Computed values

- ordered Zr0.5Ti0.5Si in P2_1/m, #11, (010) face, 7.4 Å slab: PBEsol surface energy σ 2.1 J m-2
- lanthanum iridium germanide LaIrGe3 in I4mm, #107, (100) face, 8.8 Å slab: r2SCAN surface energy σ 1.1 J m-2
- fergusonite YNbO4 in C2/c, (110) surface, 9.6 Å film: PBE surface energy σ 1.0 J m-2
- FeNiB2 in Pmc21, (010) surface, 11.7 Å film: LDA (remark: doubtful) surface energy σ 3.4 J m-2
- hafnium nitride HfN in P6_3/mmc, #194, (10-10) face, 10.8 Å slab: PBEsol surface energy σ 2.4 J m-2
- Ti-Co-Al compound Ti2CoAl3 in P4mm, #99, (110) face, 8.2 Å slab: PBE (remark: doubtful: it includes the strain energy of another functional's geometry) surface energy σ 1.7 J m-2
- Ni-Zn-Ga compound NiZnGa4 in C2/m, #12, (100) face, 6.7 Å slab: PBEsol surface energy σ 0.9 J m-2
- iron boride FeB in Pnma, #62, (001) face, 5.9 Å slab: LDA surface energy σ 3.6 J m-2
- InAl2BP4 in P3m1, (11-20) surface, 3.8 Å film: PBEsol surface energy σ 0.4 J m-2
- Ta-Ti compound TaTi in Pm-3m, #221, (110) face, 11.6 Å slab: rev-vdW-DF2 (remark: doubtful: it includes the strain energy of another functional's geometry) surface energy σ 2.2 J m-2
- beta-Na3PS4, (001) face, 6.9 Å slab: PBEsol surface energy σ 0.3 J m-2
- ordered GaP0.5As0.5 in P3m1, #156, (11-20) face, 3.9 Å slab: PBEsol surface energy σ 0.6 J m-2
- Zr-Cu-Hg compound Zr4CuHg in P4/mmm, #123, (101) face, 6.2 Å slab: PBE surface energy σ 1.7 J m-2
- NbNO in I4_1md, #109, (100) face, 5.9 Å slab: SevenNet-l3i5 (machine-learned potential) surface energy σ 0.7 J m-2
- Li-Hg compound LiHg3 in P6_3/mmc, #194, (0001) face, 9.6 Å slab: LDA (VWN) (remark: doubtful: it includes the strain energy of another functional's geometry) surface energy σ 0.7 J m-2
- GaP in R-3m, (0001) surface, 19.3 Å film: PBE surface energy σ 1.4 J m-2; vs lab value: GaP (F-43m): surface energy = 0.94 J/m² ((110) face, fracture energy, fracture experiments)
- Mn-Bi compound MnBi in P6_3/mmc, #194, (11-20) face, 8.4 Å slab: PET-OMat-S (machine-learned potential) surface energy σ 0.7 J m-2
- indium gallium antimonide In2GaSb3 in I-4m2, #119, (100) face, 4.6 Å slab: MACE-MPA-0 (machine-learned potential) surface energy σ 0.3 J m-2
- ordered PbSe0.2Te0.8 in R-3m, #166, (11-20) face, 9.0 Å slab: MACE-MPA-0 (machine-learned potential) surface energy σ 0.2 J m-2
- tin antimonide SnSb in I-4m2, #119, (100) face, 9.1 Å slab: PBE surface energy σ 0.3 J m-2
- HgAs2O6 in P-31m, #162, (11-20) face, 9.9 Å slab: MACE-MPA-0 (machine-learned potential) surface energy σ 0.4 J m-2
- lutetium ruthenium sulfide LuRuS2 in R-3m, #166, (11-20) face, 3.9 Å slab: PBE surface energy σ 0.8 J m-2
- Heusler TiFe2Sn, (110) face, 8.4 Å slab: r2SCAN (remark: doubtful) surface energy σ 2.4 J m-2
- potassium oxide K2O in P-3, #147, (0001) face, 18.1 Å slab: PBE surface energy σ 0.1 J m-2